DFT results

[transition-state theory on HSE06-D3(BJ)//r²SCAN+rVV10] Si(001)-(2×1):H with one C atom at the nearest non-bonded equivalent top-layer site to the reaction site, reaction H* + H* → H2(g) (recombinative desorption) at the two atoms of one dimer (Si-H and Si-H), cell cross-section 2.36 nm² parallel to the surface (remark: r2SCAN+rVV10 missed its lab check on barriers): log10 of the rate constant in s⁻¹ at 400 °C = -5.8, log10 of the rate constant in s⁻¹ at 600 °C = -1.4, log10 of the rate constant in s⁻¹ at 800 °C = 1.4, log10 of the rate constant in s⁻¹ at 1000 °C = 3.3
[transition-state theory on rev-vdW-DF2//r²SCAN+rVV10] Si(100)-(2×1) with OH-Si-Si-H dimers, all oriented the same way along the row, reaction O-H* + GaMe3 → O-GaMe2* + CH4 (first ligand exchange), cell cross-section 1.18 nm² parallel to the surface (remark: r2SCAN+rVV10 missed its lab check on barriers): log k (base 10, s⁻¹) referenced to the adsorbed state, T = 300 °C = 7.0, log k (base 10, s⁻¹) referenced to the adsorbed state, T = 400 °C = 7.9